Crystal	System	Theory	Result
an isolated pair of neutral K and Cr atoms	lowest electronic state found	scalar-relativistic r2SCAN	highest occupied molecular orbital (HOMO) energy at r = 1.8 Å -3.41 eV; highest occupied molecular orbital (HOMO) energy at r = 2 Å -3.18 eV; highest occupied molecular orbital (HOMO) energy at r = 2.2 Å -3.07 eV; highest occupied molecular orbital (HOMO) energy at r = 2.4 Å -3.00 eV; highest occupied molecular orbital (HOMO) energy at r = 2.6 Å -2.96 eV; highest occupied molecular orbital (HOMO) energy at r = 2.8 Å -2.93 eV
free pair of neutral germanium and rubidium atoms	putative electronic ground state	scalar-relativistic r2SCAN	highest occupied molecular orbital (HOMO) energy at r = 0.3 Å -2.99 eV; highest occupied molecular orbital (HOMO) energy at r = 0.35 Å -3.57 eV; highest occupied molecular orbital (HOMO) energy at r = 0.4 Å -2.24 eV; highest occupied molecular orbital (HOMO) energy at r = 0.45 Å -2.33 eV; highest occupied molecular orbital (HOMO) energy at r = 0.5 Å -3.97 eV; highest occupied molecular orbital (HOMO) energy at r = 0.6 Å -3.84 eV
free pair of neutral manganese and lead atoms	putative electronic ground state	scalar-relativistic r2SCAN	highest occupied molecular orbital (HOMO) energy at r = 0.35 Å -2.32 eV; highest occupied molecular orbital (HOMO) energy at r = 0.4 Å -2.78 eV; highest occupied molecular orbital (HOMO) energy at r = 0.45 Å -3.57 eV; highest occupied molecular orbital (HOMO) energy at r = 0.5 Å -4.98 eV; highest occupied molecular orbital (HOMO) energy at r = 0.6 Å -4.75 eV; highest occupied molecular orbital (HOMO) energy at r = 0.7 Å -4.38 eV
free pair of neutral zirconium and palladium atoms	putative electronic ground state	scalar-relativistic r2SCAN	highest occupied molecular orbital (HOMO) energy at r = 2.2 Å -3.61 eV
single gas-phase pair of neutral P atoms	putative electronic ground state	scalar-relativistic r2SCAN	highest occupied molecular orbital (HOMO) energy at r = 1.5 Å -6.88 eV; highest occupied molecular orbital (HOMO) energy at r = 1.6 Å -7.10 eV; highest occupied molecular orbital (HOMO) energy at r = 1.8 Å -7.38 eV
free pair of neutral carbon and iron atoms	putative electronic ground state	scalar-relativistic r2SCAN	highest occupied molecular orbital (HOMO) energy at r = 0.1 Å -4.01 eV; highest occupied molecular orbital (HOMO) energy at r = 0.125 Å -3.96 eV; highest occupied molecular orbital (HOMO) energy at r = 0.15 Å -3.90 eV; highest occupied molecular orbital (HOMO) energy at r = 0.2 Å -3.67 eV; highest occupied molecular orbital (HOMO) energy at r = 0.25 Å -3.80 eV; highest occupied molecular orbital (HOMO) energy at r = 0.3 Å -3.83 eV
free pair of neutral lithium and gold atoms	putative electronic ground state	scalar-relativistic r2SCAN	highest occupied molecular orbital (HOMO) energy at r = 1.5 Å -5.47 eV; highest occupied molecular orbital (HOMO) energy at r = 1.6 Å -5.51 eV; highest occupied molecular orbital (HOMO) energy at r = 1.8 Å -5.40 eV
free pair of neutral aluminum and rhenium atoms	putative electronic ground state	scalar-relativistic r2SCAN	highest occupied molecular orbital (HOMO) energy at r = 2 Å -4.70 eV; highest occupied molecular orbital (HOMO) energy at r = 2.2 Å -4.32 eV
an isolated pair of neutral Fe and Pt atoms	lowest electronic state found	scalar-relativistic r2SCAN	highest occupied molecular orbital (HOMO) energy at r = 0.3 Å -6.40 eV; highest occupied molecular orbital (HOMO) energy at r = 0.35 Å -5.85 eV; highest occupied molecular orbital (HOMO) energy at r = 0.4 Å -4.69 eV; highest occupied molecular orbital (HOMO) energy at r = 0.45 Å -4.66 eV; highest occupied molecular orbital (HOMO) energy at r = 0.5 Å -4.49 eV; highest occupied molecular orbital (HOMO) energy at r = 0.6 Å -5.48 eV
free pair of neutral barium and tungsten atoms	putative electronic ground state	scalar-relativistic r2SCAN	highest occupied molecular orbital (HOMO) energy at r = 0.4 Å -3.67 eV; highest occupied molecular orbital (HOMO) energy at r = 0.45 Å -5.37 eV; highest occupied molecular orbital (HOMO) energy at r = 0.5 Å -5.36 eV; highest occupied molecular orbital (HOMO) energy at r = 0.6 Å -1.43 eV; highest occupied molecular orbital (HOMO) energy at r = 0.7 Å -3.27 eV; highest occupied molecular orbital (HOMO) energy at r = 0.8 Å -4.34 eV
free pair of neutral magnesium and gallium atoms	putative electronic ground state	scalar-relativistic r2SCAN	highest occupied molecular orbital (HOMO) energy at r = 1.1 Å -5.13 eV; highest occupied molecular orbital (HOMO) energy at r = 1.2 Å -5.14 eV; highest occupied molecular orbital (HOMO) energy at r = 1.3 Å -5.15 eV; highest occupied molecular orbital (HOMO) energy at r = 1.4 Å -5.02 eV; highest occupied molecular orbital (HOMO) energy at r = 1.5 Å -4.83 eV; highest occupied molecular orbital (HOMO) energy at r = 1.6 Å -4.65 eV
free pair of neutral rubidium and cadmium atoms	putative electronic ground state	scalar-relativistic r2SCAN	highest occupied molecular orbital (HOMO) energy at r = 2.2 Å -1.96 eV; highest occupied molecular orbital (HOMO) energy at r = 2.4 Å -1.87 eV; highest occupied molecular orbital (HOMO) energy at r = 2.6 Å -2.36 eV; highest occupied molecular orbital (HOMO) energy at r = 2.8 Å -2.37 eV; highest occupied molecular orbital (HOMO) energy at r = 3 Å -2.39 eV; highest occupied molecular orbital (HOMO) energy at r = 3.25 Å -2.42 eV
an isolated pair of neutral K and Co atoms	lowest electronic state found	scalar-relativistic r2SCAN	highest occupied molecular orbital (HOMO) energy at r = 0.2 Å -3.87 eV; highest occupied molecular orbital (HOMO) energy at r = 0.25 Å -3.04 eV; highest occupied molecular orbital (HOMO) energy at r = 0.3 Å -4.02 eV; highest occupied molecular orbital (HOMO) energy at r = 0.35 Å -3.70 eV; highest occupied molecular orbital (HOMO) energy at r = 0.4 Å -3.43 eV; highest occupied molecular orbital (HOMO) energy at r = 0.45 Å -3.20 eV
free pair of neutral lanthanum and tantalum atoms	putative electronic ground state	scalar-relativistic r2SCAN	highest occupied molecular orbital (HOMO) energy at r = 1.5 Å -3.68 eV; highest occupied molecular orbital (HOMO) energy at r = 1.6 Å -3.55 eV; highest occupied molecular orbital (HOMO) energy at r = 1.8 Å -2.99 eV; highest occupied molecular orbital (HOMO) energy at r = 2 Å -3.11 eV; highest occupied molecular orbital (HOMO) energy at r = 2.2 Å -3.32 eV
an isolated pair of neutral Mg and Os atoms	lowest electronic state found	scalar-relativistic r2SCAN	highest occupied molecular orbital (HOMO) energy at r = 0.25 Å -6.43 eV; highest occupied molecular orbital (HOMO) energy at r = 0.3 Å -6.51 eV; highest occupied molecular orbital (HOMO) energy at r = 0.35 Å -6.65 eV; highest occupied molecular orbital (HOMO) energy at r = 0.4 Å -6.73 eV; highest occupied molecular orbital (HOMO) energy at r = 0.45 Å -6.11 eV; highest occupied molecular orbital (HOMO) energy at r = 0.5 Å -5.99 eV
an isolated pair of neutral Mn and Ag atoms	lowest electronic state found	scalar-relativistic r2SCAN	highest occupied molecular orbital (HOMO) energy at r = 1.2 Å -3.61 eV; highest occupied molecular orbital (HOMO) energy at r = 1.3 Å -4.03 eV; highest occupied molecular orbital (HOMO) energy at r = 1.4 Å -3.88 eV; highest occupied molecular orbital (HOMO) energy at r = 1.5 Å -3.63 eV; highest occupied molecular orbital (HOMO) energy at r = 1.6 Å -3.80 eV; highest occupied molecular orbital (HOMO) energy at r = 1.8 Å -3.95 eV
an isolated pair of neutral N and Mo atoms	lowest electronic state found	scalar-relativistic r2SCAN	highest occupied molecular orbital (HOMO) energy at r = 0.45 Å -3.69 eV; highest occupied molecular orbital (HOMO) energy at r = 0.5 Å -3.53 eV; highest occupied molecular orbital (HOMO) energy at r = 0.6 Å -3.42 eV; highest occupied molecular orbital (HOMO) energy at r = 0.7 Å -2.96 eV; highest occupied molecular orbital (HOMO) energy at r = 0.8 Å -2.26 eV; highest occupied molecular orbital (HOMO) energy at r = 0.9 Å -3.24 eV
free pair of neutral oxygen and krypton atoms	putative electronic ground state	scalar-relativistic r2SCAN	highest occupied molecular orbital (HOMO) energy at r = 0.45 Å -4.14 eV; highest occupied molecular orbital (HOMO) energy at r = 0.5 Å -3.83 eV; highest occupied molecular orbital (HOMO) energy at r = 0.6 Å -4.65 eV; highest occupied molecular orbital (HOMO) energy at r = 0.7 Å -5.24 eV; highest occupied molecular orbital (HOMO) energy at r = 0.8 Å -4.99 eV; highest occupied molecular orbital (HOMO) energy at r = 0.9 Å -5.07 eV
free pair of neutral boron and gallium atoms	putative electronic ground state	scalar-relativistic r2SCAN	highest occupied molecular orbital (HOMO) energy at r = 0.35 Å -7.81 eV; highest occupied molecular orbital (HOMO) energy at r = 0.4 Å -7.67 eV; highest occupied molecular orbital (HOMO) energy at r = 0.45 Å -7.36 eV; highest occupied molecular orbital (HOMO) energy at r = 0.5 Å -6.90 eV; highest occupied molecular orbital (HOMO) energy at r = 0.6 Å -6.10 eV; highest occupied molecular orbital (HOMO) energy at r = 0.7 Å -6.04 eV
an isolated pair of neutral Al atoms	lowest electronic state found	scalar-relativistic r2SCAN	highest occupied molecular orbital (HOMO) energy at r = 1.4 Å -5.18 eV; highest occupied molecular orbital (HOMO) energy at r = 1.5 Å -5.23 eV; highest occupied molecular orbital (HOMO) energy at r = 1.6 Å -5.29 eV; highest occupied molecular orbital (HOMO) energy at r = 1.8 Å -5.32 eV; highest occupied molecular orbital (HOMO) energy at r = 2 Å -4.94 eV; highest occupied molecular orbital (HOMO) energy at r = 2.2 Å -4.65 eV
free pair of neutral zinc and niobium atoms	putative electronic ground state	scalar-relativistic r2SCAN	highest occupied molecular orbital (HOMO) energy at r = 0.7 Å -3.31 eV; highest occupied molecular orbital (HOMO) energy at r = 0.8 Å -3.26 eV; highest occupied molecular orbital (HOMO) energy at r = 0.9 Å -3.29 eV; highest occupied molecular orbital (HOMO) energy at r = 1 Å -3.47 eV; highest occupied molecular orbital (HOMO) energy at r = 1.1 Å -3.52 eV; highest occupied molecular orbital (HOMO) energy at r = 1.2 Å -3.55 eV
free pair of neutral argon and yttrium atoms	putative electronic ground state	scalar-relativistic r2SCAN	highest occupied molecular orbital (HOMO) energy at r = 2 Å -2.68 eV; highest occupied molecular orbital (HOMO) energy at r = 2.2 Å -2.54 eV; highest occupied molecular orbital (HOMO) energy at r = 2.4 Å -2.69 eV; highest occupied molecular orbital (HOMO) energy at r = 2.6 Å -2.82 eV; highest occupied molecular orbital (HOMO) energy at r = 2.8 Å -2.93 eV; highest occupied molecular orbital (HOMO) energy at r = 3 Å -3.00 eV
free pair of neutral strontium and silver atoms	putative electronic ground state	scalar-relativistic r2SCAN	highest occupied molecular orbital (HOMO) energy at r = 2.2 Å -3.08 eV; highest occupied molecular orbital (HOMO) energy at r = 2.4 Å -3.15 eV; highest occupied molecular orbital (HOMO) energy at r = 2.6 Å -3.23 eV
free pair of neutral aluminum and krypton atoms	putative electronic ground state	scalar-relativistic r2SCAN	highest occupied molecular orbital (HOMO) energy at r = 0.5 Å -2.17 eV; highest occupied molecular orbital (HOMO) energy at r = 0.6 Å -2.72 eV; highest occupied molecular orbital (HOMO) energy at r = 0.7 Å -3.28 eV; highest occupied molecular orbital (HOMO) energy at r = 0.8 Å -2.59 eV; highest occupied molecular orbital (HOMO) energy at r = 0.9 Å -2.65 eV; highest occupied molecular orbital (HOMO) energy at r = 1 Å -2.50 eV
an isolated pair of neutral Cd and Ba atoms	lowest electronic state found	scalar-relativistic r2SCAN	highest occupied molecular orbital (HOMO) energy at r = 0.35 Å -2.48 eV; highest occupied molecular orbital (HOMO) energy at r = 0.4 Å -3.07 eV; highest occupied molecular orbital (HOMO) energy at r = 0.45 Å -5.60 eV; highest occupied molecular orbital (HOMO) energy at r = 0.5 Å -5.96 eV; highest occupied molecular orbital (HOMO) energy at r = 0.6 Å -4.99 eV; highest occupied molecular orbital (HOMO) energy at r = 0.7 Å -3.62 eV
free pair of neutral scandium and zirconium atoms	putative electronic ground state	scalar-relativistic r2SCAN	highest occupied molecular orbital (HOMO) energy at r = 0.6 Å -4.98 eV; highest occupied molecular orbital (HOMO) energy at r = 0.7 Å -4.29 eV; highest occupied molecular orbital (HOMO) energy at r = 0.8 Å -5.14 eV; highest occupied molecular orbital (HOMO) energy at r = 0.9 Å -4.51 eV; highest occupied molecular orbital (HOMO) energy at r = 1 Å -3.94 eV; highest occupied molecular orbital (HOMO) energy at r = 1.1 Å -3.73 eV
an isolated pair of neutral Br and Lu atoms	lowest electronic state found	scalar-relativistic r2SCAN	highest occupied molecular orbital (HOMO) energy at r = 0.35 Å -5.66 eV; highest occupied molecular orbital (HOMO) energy at r = 0.4 Å -4.76 eV; highest occupied molecular orbital (HOMO) energy at r = 0.45 Å -4.44 eV; highest occupied molecular orbital (HOMO) energy at r = 0.5 Å -4.46 eV; highest occupied molecular orbital (HOMO) energy at r = 0.6 Å -6.04 eV; highest occupied molecular orbital (HOMO) energy at r = 0.7 Å -4.08 eV
an isolated pair of neutral Sn and Re atoms	lowest electronic state found	scalar-relativistic r2SCAN	highest occupied molecular orbital (HOMO) energy at r = 0.4 Å -4.88 eV; highest occupied molecular orbital (HOMO) energy at r = 0.45 Å -4.50 eV; highest occupied molecular orbital (HOMO) energy at r = 0.5 Å -4.53 eV; highest occupied molecular orbital (HOMO) energy at r = 0.6 Å -5.87 eV; highest occupied molecular orbital (HOMO) energy at r = 0.7 Å -5.62 eV; highest occupied molecular orbital (HOMO) energy at r = 0.8 Å -5.53 eV
free pair of neutral fluorine and tantalum atoms	putative electronic ground state	scalar-relativistic r2SCAN	highest occupied molecular orbital (HOMO) energy at r = 0.5 Å -5.33 eV; highest occupied molecular orbital (HOMO) energy at r = 0.6 Å -3.65 eV; highest occupied molecular orbital (HOMO) energy at r = 0.7 Å -2.32 eV; highest occupied molecular orbital (HOMO) energy at r = 0.8 Å -3.39 eV; highest occupied molecular orbital (HOMO) energy at r = 0.9 Å -3.87 eV; highest occupied molecular orbital (HOMO) energy at r = 1 Å -4.16 eV
free pair of neutral manganese and cobalt atoms	putative electronic ground state	scalar-relativistic r2SCAN	highest occupied molecular orbital (HOMO) energy at r = 1.2 Å -3.74 eV; highest occupied molecular orbital (HOMO) energy at r = 1.3 Å -3.77 eV; highest occupied molecular orbital (HOMO) energy at r = 1.4 Å -3.16 eV; highest occupied molecular orbital (HOMO) energy at r = 1.5 Å -3.49 eV; highest occupied molecular orbital (HOMO) energy at r = 1.6 Å -3.75 eV; highest occupied molecular orbital (HOMO) energy at r = 1.8 Å -3.96 eV
free pair of neutral carbon and tellurium atoms	putative electronic ground state	scalar-relativistic r2SCAN	highest occupied molecular orbital (HOMO) energy at r = 0.15 Å -1.49 eV; highest occupied molecular orbital (HOMO) energy at r = 0.2 Å -4.43 eV; highest occupied molecular orbital (HOMO) energy at r = 0.25 Å -4.90 eV; highest occupied molecular orbital (HOMO) energy at r = 0.3 Å -4.51 eV; highest occupied molecular orbital (HOMO) energy at r = 0.35 Å -3.36 eV; highest occupied molecular orbital (HOMO) energy at r = 0.4 Å -1.62 eV
free pair of neutral hydrogen and aluminum atoms	putative electronic ground state	scalar-relativistic r2SCAN	highest occupied molecular orbital (HOMO) energy at r = 0.6 Å -4.15 eV; highest occupied molecular orbital (HOMO) energy at r = 0.7 Å -4.27 eV; highest occupied molecular orbital (HOMO) energy at r = 0.8 Å -4.37 eV; highest occupied molecular orbital (HOMO) energy at r = 0.9 Å -4.45 eV; highest occupied molecular orbital (HOMO) energy at r = 1 Å -4.54 eV; highest occupied molecular orbital (HOMO) energy at r = 1.1 Å -4.62 eV